DFT results

bare TiN(100), GaCl3 adsorbed on a full inhibitor layer of butanethiol (bound by BuSH → C4H9S* + ½ H2; 5.6 per nm²), 1.78 nm² cell by r²SCAN+rVV10 (remark: the reference layer relaxed to a lower form) -> d(Ga_mol···H_inh), shortest 2.23 Å, z(Ga, precursor) − z(top heavy atom, undisturbed layer) 2.6 Å, sum of the Bader net atomic charges over the adsorbed molecule -0.03 e
clean Ru(0001) surface, reaction [C8H19O3P]* + Ru(tmm)(CO)3 → [C8H19O3P]Ru(tmm)(CO)2* + CO (Ru(tmm)(CO)3 = tricarbonyl(trimethylenemethane)ruthenium) at a full inhibitor layer of octylphosphonic acid (bound by OctPO3H2 → PC8H18O3* + ½ H2; 5.7 per nm²), surface cell area 1.57 nm², p = 10 Pa by transition-state theory on optB88-vdW//r²SCAN+rVV10 (remark: not checked against measurements; a structure isn't fully relaxed; an inhibitor lifts off the surface, over an unknown barrier; from a constrained structure, not a true saddle; with estimated vibrations) -> Arrhenius parameter Ea for the rate constant from the adsorbed state at 250 °C 3.92 eV, log10 of the rate constant from the adsorbed state in s⁻¹ at 250 °C -25.3, log10 of the reaction probability per impingement at T = 250 °C -39.5
amorphous Si3N4 bearing 4.3 fluorine atoms and 4.3 NH groups per square nanometer, reaction N-H* + Ru(PhEt)(Et-chd) → N-Ru(Et-chd)(PhEt·H)* (Ru(PhEt)(Et-chd) = (1-ethyl-1,4-cyclohexadiene)(ethylbenzene)ruthenium), simulation cell cross-section 1.16 nm² by rev-vdW-DF2//r²SCAN+rVV10 (remark: r2SCAN+rVV10 missed its lab check on barriers; a higher saddle may lie on the way; a lower path may exist; its edge-sharing tetrahedra may be unusually reactive; one patch of a glass that a learned potential made; the slab has a lower form) -> transition-state energy referenced to the reactants at infinite separation 1.40 eV
methylated amorphous SiO2 with 2.8 × 10¹⁴ Si-CH3/cm² and 1.4 × 10¹⁴ OH/cm² (SiOCH model), reaction O-H* + Cu(dmap)2 → O-Cu(dmap)* + Hdmap (Cu(dmap)2 = bis(1-dimethylamino-2-propoxo)copper) at a full inhibitor layer of (dimethylamino)trimethylsilane (bound by SiMe3(NMe2) + H* → SiC3H9* + C2H7N; 0.7 per nm²), surface cell area 1.45 nm², p = 10 Pa by transition-state theory on r²SCAN+rVV10 (remark: not checked against measurements; one patch of a glass that a learned potential made; the slab may have a lower form; with estimated vibrations) -> Arrhenius parameter Ea for the rate constant from the adsorbed state at 250 °C 0.58 eV, lg(A/s⁻¹) for the forward reaction of the adsorbed reactant, T = 250 °C 12.3, log10 of the rate constant from the adsorbed state in s⁻¹ at 250 °C 6.7, log10(k_rev/s⁻¹) at 250 °C 10.5, activation energy from the local Arrhenius slope for gaseous product desorption at 250 °C 1.13 eV, log10 of the frequency factor for desorption of the gaseous product in s⁻¹ at 250 °C 19.3
a-HfO2 slab with 6.7 surface OH per nm², inhibitor layer of butylsilane (bound by SiH3(nBu) + H* → SiC4H11* + H2), simulation cell cross-section 1.19 nm² by ωB97M-V//r²SCAN+rVV10 (remark: r2SCAN+rVV10 missed its lab check on layers' densities and losses; one patch of a glass that a learned potential made; this layer may not form) -> incremental reaction energy per molecule from 0 to 0.8 molecules per nm² -1.64 eV
bare cubic TaN(100), distorted, reaction Hf(NMe2)4 → C8H23HfN4* + H* (by C-H scission, on the surface's metal atoms; Hf(NMe2)4 = tetrakis(dimethylamido)hafnium) at a full inhibitor layer of bis(dimethylamino)dimethylsilane (bound by SiMe2(NMe2)2 → SiC4H12N* + C2H6N*; 1.3 per nm²), less one molecule per cell,, surface cell area 1.54 nm², p = 10 Pa by transition-state theory on r²SCAN+rVV10 (remark: not checked against measurements; the ideal slab's distortion is peculiar to this cell; with estimated vibrations) -> Arrhenius parameter Ea for the rate constant from the adsorbed state at 250 °C 0.17 eV, lg(A/s⁻¹) for the forward reaction of the adsorbed reactant, T = 250 °C 13.1, log10 of the rate constant from the adsorbed state in s⁻¹ at 250 °C 11.5, log10(k_rev/s⁻¹) at 250 °C 5.9
clean W(110) surface, reaction Hf(NMe2)4 → C8H23HfN4* + H* (by C-H scission; Hf(NMe2)4 = tetrakis(dimethylamido)hafnium) at a full inhibitor layer of aniline (bound by aniline → C6H6N* + ½ H2; 2.7 per nm²), simulation cell cross-section 1.48 nm² by r²SCAN+rVV10 (remark: an unconfirmed saddle; the inhibitors move aside, over an unknown barrier) -> partial charge of the reacting W atom at the transition state from Bader analysis 0.19 e, partial charge of the reacting C atom at the transition state from Bader analysis 0.32 e, partial charge of the reacting H atom at the transition state from Bader analysis -0.26 e
clean Mo(110) surface, reaction [C2H5S]* + Mo(CO)6 → [C2H5S]Mo(CO)5* + CO at a full inhibitor layer of diethyl sulfide (bound by Et2S → C2H5S* + C2H5*; 2.6 per nm²), surface cell area 1.54 nm², p = 10 Pa by transition-state theory on rev-vdW-DF2//r²SCAN+rVV10 (remark: not checked against measurements; with estimated vibrations) -> activation energy from the local Arrhenius slope for gaseous product desorption at 250 °C 0.89 eV, 250 °C desorption rate constant of the gaseous product, as log10(k/s⁻¹) 10.4